Calculations on the gas-phase reaction Ni(PF3)2 → Ni(PF3) + PF3 with PBE0-D3(BJ) (remark: this method missed its lab check) yield a DH_298 (bond dissociation enthalpy) of 160.6 kJ/mol and a ΔS of reaction at T = 298 K and p = 1 bar of 147 J/(mol K).
Calculations on the gas-phase reaction NbCl5(py) → NbCl5 + pyridine (py: pyridine) with r²SCAN-D4//PBE0-D3(BJ) (remark: not checked against measurements) yield a DH_298 (bond dissociation enthalpy) of 104.7 kJ/mol.
Calculations on the gas-phase reaction AlH3(NMe3) → AlH2(NMe3) + H with ωB97M-V//PBE0-D3(BJ) (remark: not checked against measurements) yield a DH_298 (bond dissociation enthalpy) of 380.9 kJ/mol, a reaction Gibbs energy, Δ_rG, at T = 298 K and p = 1 bar of 343 kJ/mol, a reaction Gibbs energy, Δ_rG, at T = 500 K and p = 1 bar of 317 kJ/mol and a reaction Gibbs energy, Δ_rG, at T = 700 K and p = 1 bar of 291 kJ/mol.
Calculations on the gas-phase reaction Hf(NMe2)3(hfac) → Hf(NMe2)3 + hfac (hfac: hexafluoroacetylacetonato) with ωB97M-V//PBE0-D3(BJ) (remark: not checked against measurements) yield a DH_298 (bond dissociation enthalpy) of 559.1 kJ/mol, a reaction Gibbs energy, Δ_rG, at T = 298 K and p = 1 bar of 490 kJ/mol, a reaction Gibbs energy, Δ_rG, at T = 500 K and p = 1 bar of 442 kJ/mol and a reaction Gibbs energy, Δ_rG, at T = 700 K and p = 1 bar of 395 kJ/mol.
With ωB97M(2)//PBE0-D3(BJ), we obtain for the gas-phase reaction Ga(NMe2)2(OiPr) → Ga(NMe2)2 + OiPr (remark: not checked against measurements) a DH_298 (bond dissociation enthalpy) of 389.3 kJ/mol.
With ωB97M(2)//PBE0-D3(BJ), we obtain for the gas-phase reaction Cu(hfac) → Cu + hfac (hfac: hexafluoroacetylacetonato) (remark: not checked against measurements) a DH_298 (bond dissociation enthalpy) of 381.5 kJ/mol.
Calculations on the gas-phase reaction SnMe3 → SnMe2 + Me with r²SCAN-D4//PBE0-D3(BJ) yield a DH_298 (bond dissociation enthalpy) of 162.2 kJ/mol.
With PBE0-D3(BJ), we obtain for the gas-phase reaction La(NCO)3 → La(NCO)2 + NCO (remark: not checked against measurements) a DH_298 (bond dissociation enthalpy) of 499.5 kJ/mol and a ΔS of reaction at T = 298 K and p = 1 bar of 159 J/(mol K).
Calculations on the gas-phase reaction SiCl4 → SiCl3 + Cl with ωB97M-V//PBE0-D3(BJ) yield a DH_298 (bond dissociation enthalpy) of 462.3 kJ/mol, a reaction Gibbs energy, Δ_rG, at T = 298 K and p = 1 bar of 417 kJ/mol, a reaction Gibbs energy, Δ_rG, at T = 500 K and p = 1 bar of 385 kJ/mol and a reaction Gibbs energy, Δ_rG, at T = 700 K and p = 1 bar of 354 kJ/mol.
With CCSD(T)//PBE0-D3(BJ), we obtain for the gas-phase reaction Zn(NMe2)(OiPr) → Zn(NMe2) + OiPr (remark: not checked against measurements) a DH_298 (bond dissociation enthalpy) of 386.1 kJ/mol.
Calculations on the gas-phase reaction W(OiPr)5 → W(OiPr)4 + OiPr with r²SCAN-D4//PBE0-D3(BJ) (remark: not checked against measurements) yield a DH_298 (bond dissociation enthalpy) of 323.3 kJ/mol.
With PBE0-D3(BJ), we obtain for the gas-phase reaction YCp2Br → YCp2 + Br (remark: not checked against measurements) a DH_298 (bond dissociation enthalpy) of 469.6 kJ/mol and a ΔS of reaction at T = 298 K and p = 1 bar of 152 J/(mol K).
Calculations on the gas-phase reaction BF3 → BF2 + F with ωB97M(2)//PBE0-D3(BJ) (remark: not checked against measurements) yield a DH_298 (bond dissociation enthalpy) of 705.4 kJ/mol.
Calculations on the gas-phase reaction GeH2Et2 → GeHEt2 + H with ωB97M(2)//PBE0-D3(BJ) yield a DH_298 (bond dissociation enthalpy) of 358.2 kJ/mol.
Calculations on the gas-phase reaction SnMe2Cl2 → SnMeCl2 + Me with CCSD(T)//PBE0-D3(BJ) yield a DH_298 (bond dissociation enthalpy) of 288.5 kJ/mol.
With PBE0-D3(BJ), we obtain for the gas-phase reaction ZnCl(NHtBu) → ZnCl + NHtBu (remark: not checked against measurements) a DH_298 (bond dissociation enthalpy) of 302.3 kJ/mol and a ΔS of reaction at T = 298 K and p = 1 bar of 163 J/(mol K).
With CCSD(T)//PBE0-D3(BJ), we obtain for the gas-phase reaction ReCp(CO)2(PH3) → ReCp(CO)(PH3) + CO (remark: not checked against measurements; a ground state's spin is unsure) a DH_298 (bond dissociation enthalpy) of 285.6 kJ/mol.
With ωB97M-V//PBE0-D3(BJ), we obtain for the gas-phase reaction Zn(NCO)2 → Zn(NCO) + NCO (remark: not checked against measurements) a DH_298 (bond dissociation enthalpy) of 425.6 kJ/mol, a reaction Gibbs energy, Δ_rG, at T = 298 K and p = 1 bar of 377 kJ/mol, a reaction Gibbs energy, Δ_rG, at T = 500 K and p = 1 bar of 343 kJ/mol and a reaction Gibbs energy, Δ_rG, at T = 700 K and p = 1 bar of 308 kJ/mol.
Calculations on the gas-phase reaction IrCp(CO)2 → IrCp(CO) + CO with r²SCAN-D4//PBE0-D3(BJ) (remark: not checked against measurements; a ground state's spin is unsure) yield a DH_298 (bond dissociation enthalpy) of 299.6 kJ/mol.
With ωB97M-V//PBE0-D3(BJ), we obtain for the gas-phase reaction Sb(OiPr)3 → Sb(OiPr)2 + OiPr (remark: not checked against measurements) a DH_298 (bond dissociation enthalpy) of 324.4 kJ/mol, a reaction Gibbs energy, Δ_rG, at T = 298 K and p = 1 bar of 266 kJ/mol, a reaction Gibbs energy, Δ_rG, at T = 500 K and p = 1 bar of 224 kJ/mol and a reaction Gibbs energy, Δ_rG, at T = 700 K and p = 1 bar of 183 kJ/mol.
Calculations on the gas-phase reaction ZrF4(NH3) → ZrF4 + NH3 with PBE0-D3(BJ) (remark: not checked against measurements) yield a DH_298 (bond dissociation enthalpy) of 89.8 kJ/mol and a ΔS of reaction at T = 298 K and p = 1 bar of 126 J/(mol K).
With CCSD(T)//PBE0-D3(BJ), we obtain for the gas-phase reaction W(NtBu)2F2 → W(NtBu)2F + F a DH_298 (bond dissociation enthalpy) of 562.9 kJ/mol.
With r²SCAN-D4//PBE0-D3(BJ), we obtain for the gas-phase reaction BiBr3 → BiBr2 + Br (remark: not checked against measurements) a DH_298 (bond dissociation enthalpy) of 251.3 kJ/mol.
Calculations on the gas-phase reaction BiH2(OtBu) → BiH2 + OtBu with CCSD(T)//PBE0-D3(BJ) (remark: not checked against measurements) yield a DH_298 (bond dissociation enthalpy) of 236.8 kJ/mol.
With ωB97M(2)//PBE0-D3(BJ), we obtain for the gas-phase reaction Ti(NMe2)3(OH) → Ti(NMe2)3 + OH (remark: not checked against measurements) a DH_298 (bond dissociation enthalpy) of 492.6 kJ/mol.
With ωB97M(2)//PBE0-D3(BJ), we obtain for the gas-phase reaction AlCl3(py) → AlCl3 + pyridine (py: pyridine) (remark: this method missed its lab check) a DH_298 (bond dissociation enthalpy) of 171.9 kJ/mol.
With PBE0-D3(BJ), we obtain for the gas-phase reaction MoCl(NMe2)4 → MoCl(NMe2)3 + NMe2 (remark: not checked against measurements) a DH_298 (bond dissociation enthalpy) of 178.7 kJ/mol and a ΔS of reaction at T = 298 K and p = 1 bar of 188 J/(mol K).
With CCSD(T)//PBE0-D3(BJ), we obtain for the gas-phase reaction AlMe2(nPr) → AlMe2 + nPr (remark: not checked against measurements) a DH_298 (bond dissociation enthalpy) of 326.1 kJ/mol.
With r²SCAN-D4//PBE0-D3(BJ), we obtain for the gas-phase reaction Nb(OtBu)5 → Nb(OtBu)4 + OtBu (remark: not checked against measurements) a DH_298 (bond dissociation enthalpy) of 346.2 kJ/mol.
With ωB97M(2)//PBE0-D3(BJ), we obtain for the gas-phase reaction Sr(NMe2)2 → Sr(NMe2) + NMe2 (remark: not checked against measurements) a DH_298 (bond dissociation enthalpy) of 240.4 kJ/mol.
Calculations on the gas-phase reaction Sc(EtCp)3 → Sc(EtCp)2 + EtCp with r²SCAN-D4//PBE0-D3(BJ) (remark: not checked against measurements) yield a DH_298 (bond dissociation enthalpy) of 275.4 kJ/mol.
Calculations on the gas-phase reaction BMe2(OtBu) → BMe2 + OtBu with r²SCAN-D4//PBE0-D3(BJ) (remark: not checked against measurements) yield a DH_298 (bond dissociation enthalpy) of 525.8 kJ/mol.